Compound  Case  Theory  Remark  Log10 of the uptake rate on oxidised TiN over that on SiO2 (150 °C)  Log10 of the uptake rate on oxidised TiN over that on SiO2 (250 °C)  Log10 of the uptake rate on oxidised TiN over that on SiO2 (350 °C)
TiN(111) bearing a full monolayer of O on the next N sites, one third of them capped with H, vs. amorphous SiO₂ at 4.1 OH/nm²  initial uptake of methoxo(methyl)bis(methylcyclopentadienyl)hafnium with no inhibitor, gas-phase precursor at a pressure of 10 Pa  transition-state theory on r2SCAN+rVV10 (no better than guessing on published processes)  this method missed its lab check on sticking probabilities; first steps on ideal surfaces, not a film's selectivity; one patch of a glass that a learned potential made; the reference surface relaxed to a lower form; the slab has a lower form; this approach missed its lab check on selectivity; uptake on oxidised TiN may be too low  -4.3  -4.2  -3.6